DFT results

- TaFeGa5 (No. 123), -0.75% biaxial strain in the (001) plane: PET-OMat-S (machine-learned potential) energy relative to the unstrained cell 1.031 meV/atom, mean in-plane stress, positive in tension -1.417 GPa
- Cu3Mo13 (No. 38): GGA-PBEsol density of states within about 0.4 eV of the Fermi level 0.815 states/eV per atom
- Mg2Zn3Se3Te2 (Cm): r²SCAN (remark: doubtful) hole mass (harmonic mean over directions) 0.368 m_e
- Zn3SnCd6S2Te8 (No. 1): HSE calculated band gap 1.18 eV